Calculated properties

Within DD-r²SCAN, the fluorine interstitial complexed with the oxygen interstitial in 4H-SiC (in its lowest form at each charge) (remark: not checked against measurements) is found to have a lowest principal value of the elastic dipole (positive if it expands the crystal) (charge -1, Fermi level at the valence band top) of 10.4 eV, a middle principal value of the elastic dipole (positive if it expands the crystal) (charge -1, Fermi level at the valence band top) of 15.3 eV and a highest principal value of the elastic dipole (positive if it expands the crystal) (charge -1, Fermi level at the valence band top) of 46.0 eV.